## an O vacancy with added H near the interface of amorphous SiO2 on β-Ga2O3(-201), 1.0 Å into the β-Ga2O3 from interface 1
r²SCAN results
remark: one site in one model; the passivant doesn't stay bonded at the defect; its depth differs with its charge; this method missed its lab check
O-H bond length (charge state +3): 0.989 Å
harmonic O-H stretch wavenumber (charge state +3): 3240 cm-1
anharmonic O-H stretch wavenumber (charge state +3): 2895 cm-1
harmonic O-D stretch wavenumber (charge state +3): 2359 cm-1
anharmonic O-D stretch wavenumber (charge state +3): 2180 cm-1